Computed values

Q: What does DFT-r2SCAN give for Ba<sub>3</sub>Au<sub>4</sub>In<sub>4</sub> in Immm?
A: The L* value is 81, the a* (CIELAB colour) is -1, the CIE b* is 13 and the metric chroma C*<sub>ab</sub> is 13.